Formula & Space group & Method & Remark & p-type limit of E$_{F}$ − E$_{V}$ [eV] & n-type doping limit below the CBM [eV] \\
\hline
Al$_{4}$InSb$_{5}$ & Imm2, #44 & r2SCAN+rVV10 with HSE06 band edges & - & -0.56 & 0.07 \\
La$_{4}$N$_{2}$Se$_{3}$ & C2/c, #15 & r2SCAN+rVV10 with HSE06 band edges & - & 0.84 & -0.80 \\
S$_{2}$Se$_{4}$W$_{3}$ & P$\bar{6}$m2, #187 & r2SCAN+rVV10 with HSE06 band edges & only lower bounds; The perfect crystal gains by a distortion that a defect or a carrier set off in another calculation, so it is probably unstable at 0 K, and these numbers are for the undistorted form & -2.43 & -1.12 \\
rock-salt SrTe & Fm-3m & r2SCAN+rVV10 with HSE06 band edges & - & -0.57 & -1.42 \\
BaAgSeF & P4/nmm & r2SCAN with HSE06 band edges & - & -0.63 & 0.93 \\
SrCuTeF & P4/nmm & r2SCAN with HSE06 band edges & - & -0.83 & 1.99 \\
cubic perovskite O$_{3}$SiSr & - & r2SCAN with HSE06 band edges & - & 0.86 & 0.51 \\
MgGa2SiAs4 & I-42m & r2SCAN with HSE06 band edges & - & 0.57 & 0.43 \\